Computed values

* low-density amorphous InGaZnO₄ (5.53 g/cm³), O atom (bonded to 2 In and 1 Ga at 1.81 to 2.18 Å), undefected host, quenched structure no. 8: HSE06 on r2SCAN geometries (remark: such values missed their lab check; a learned potential made the glass; the sign means little, as η is near 1) nuclear quadrupole coupling constant C_Q of ¹⁷O 5.36 MHz
* adlayer of Cp on Al-terminated γ-TiAl(110), simulation cell of 1.83 nm² in the surface plane: optB88-vdW//rev-vdW-DF2 (remark: not checked against measurements) ΔEf per adsorbate at 0.5 nm^-2 vs. CH₄(g) and H₂(g), mean 5.22 eV, ΔEf per adsorbate at 1.1 nm^-2 vs. CH₄(g) and H₂(g), mean 5.21 eV, ΔEf per adsorbate at 1.6 nm^-2 vs. CH₄(g) and H₂(g), mean 5.20 eV, ΔEf per adsorbate at 2.2 nm^-2 vs. CH₄(g) and H₂(g), mean 5.19 eV, ΔEf per adsorbate at 2.7 nm^-2 vs. CH₄(g) and H₂(g), mean 5.33 eV, ΔEf per adsorbate at 3.3 nm^-2 vs. CH₄(g) and H₂(g), mean 5.41 eV